Computed values

1. decomposition CH3NH2* → CH3NH* + H* over Ni-terminated δ-Ni2Si(100), indexed with b < a < c: r2SCAN+rVV10//rev-vdW-DF2 (remark: not checked against measurements) reaction energy (each species adsorbed separately) 0.14 eV
2. Cu(111) (clean surface), reaction [C4H9S]* + CoCp2 → C5H5* + [C4H9S]Co(C5H5) (CoCp2 = bis(cyclopentadienyl)cobalt) at a full inhibitor layer of butanethiol (bound by BuSH → C4H9S* + ½ H2; 6.1 per nm²), less one molecule per cell,, slab cell with a surface area of 1.48 nm²: r2SCAN+rVV10 (remark: not checked against measurements; the separated products may be too high) reaction energy (from the separated reactants to the separated products) 2.13 eV
3. amorphous SiO2 with 4.1 OH per nm², reaction [C2H3O2]* + RuCp2 → C5H5* + [C2H3O2]Ru(C5H5) (RuCp2 = bis(cyclopentadienyl)ruthenium) at a full inhibitor layer of acetic acid (bound by AcOH + OH* → C2H3O2* + H2O; 3.4 per nm²), 1.45 nm² cell: rev-vdW-DF2//r2SCAN+rVV10 (remark: not checked against measurements; one patch of a glass that a learned potential made; the separated products may be too high; the slab has a lower form) reaction energy (from the separated reactants to the separated products) 2.59 eV
4. reaction Ta((CH3)3CN)(N(CH3)2)3(NH2)* → Ta((CH3)3CN)(N(CH3)2)2(NH2)* + N(CH3)2* on N-terminated ε-TaN(10-11): rev-vdW-DF2 (remark: this method puts whole depositions too far uphill) reaction energy (each species adsorbed separately) -1.58 eV